a hydrogen-like model (on r²SCAN's band mass) run on 2H-LiTaS2, lithium vacancy defect (Vac_Li) (remark: a hydrogen-like estimate) finished: defect's acceptor level, above the valence-band top = 0.04 eV, defect's deepest level, from the nearer band edge = 0.04 eV
a hydrogen-like model (on r²SCAN's band mass) run on B1 AlN, substitutional magnesium on the aluminum site (Mg_Al) (remark: a hydrogen-like estimate) finished: defect's acceptor level, above the valence-band top = 0.05 eV, defect's deepest level, from the nearer band edge = 0.05 eV
r²SCAN, against HSE06's band edges run on CuCdGaS3 (#8), substitutional phosphorus on the sulfur site (P_S) finished: defect's acceptor level, above the valence-band top = 0.82 eV, defect's deepest level, from the nearer band edge = 0.59 eV, peak of the defect's emission = 0.68 eV, defect's classical barrier to capture = 0.79 eV
a hydrogen-like model (on r²SCAN+rVV10's band mass) run on In7AlAs8 (F-43m), Mg on Al's site (remark: a hydrogen-like estimate) finished: defect's acceptor level, above the valence-band top = 0.04 eV, defect's deepest level, from the nearer band edge = 0.04 eV
r²SCAN, against HSE06's band edges run on CdZn4Se4S (Imm2), Li on Zn's site finished: defect's acceptor level, above the valence-band top = 0.19 eV, defect's deepest level, from the nearer band edge = 0.19 eV
a hydrogen-like model (on r²SCAN's band mass) run on Ga2BiP (#122), substitutional silicon on the phosphorus site (Si_P) (remark: a hydrogen-like estimate) finished: defect's acceptor level, above the valence-band top = 0.01 eV, defect's deepest level, from the nearer band edge = 0.01 eV
a hydrogen-like model (on r²SCAN's band mass) run on BeZnSi2As4 (#82), substitutional sodium on the zinc site (Na_Zn) (remark: a hydrogen-like estimate) finished: defect's acceptor level, above the valence-band top = 0.05 eV, defect's deepest level, from the nearer band edge = 0.05 eV
r²SCAN+rVV10, against HSE06's band edges run on CdIn4As4S (#160), oxygen interstitial (O_i) finished: defect's acceptor level, above the valence-band top = 0.39 eV, defect's deepest level, from the nearer band edge = 0.09 eV